DFT results

Compound & Space group & System & Functional & Remark & Result \\
\hline
yttrium orthoaluminate & Imma, No. 74 & -2.25% axial strain along [100] at fixed cross-section & r²SCAN & - & mean electron effective mass 0.78 electron masses \\
MgPbBi2 & P4/mmm, No. 123 & - & GGA-PBEsol & - & volume 28.2 Å³ per atom \\
MgCu5O6 & P3m1 & - & MACE-MPA-0 (machine-learned potential) & without LO-TO splitting & highest zone-center phonon frequency 540 cm⁻¹ \\
InGaSe2 & - & two-dimensional crystal & GGA-PBEsol & doubtful & electron affinity 4.44 eV \\